First-principles data

interstitial boron near the Si(001)/SiO₂ interface (model 2), 0.6 Å into the Si from interface 1, bonded to 2 O + 1 Si at charge +1, bonded to 2 O + 1 Si at charge -1; HSE06 (remark: one site in one model; one charge is only metastable; includes a wider rearrangement of the stack; not converged with the cell's size; this method missed its lab check); vertical CTL (-1 → 0) referenced to the Si VBM: 0.77 eV; lattice relaxation energy following the vertical -1 → 0 transition: 0.38 eV; mass-weighted atomic displacement on charge capture or emission, ΔQ (0/-1): 3.7 amu^½ Å
a Si vacancy near the interface of HfO2/SiO2 on Si(001), 3.0 Å into the Si from interface 1, the upper (001) face of Si against SiO2, at a site bonded to 4 Si; HSE06 (remark: one site in one model; a nearby site is lower; a lower state of another sort isn't counted; this method missed its lab check); vertical CTL (0 → -1) referenced to the Si VBM: 1.12 eV; lattice relaxation energy following the vertical 0 → -1 transition: 0.50 eV; vertical CTL (-1 → 0) referenced to the Si VBM: 0.32 eV; lattice relaxation energy following the vertical -1 → 0 transition: 0.30 eV; mass-weighted atomic displacement on charge capture or emission, ΔQ (0/-1): 7.1 amu^½ Å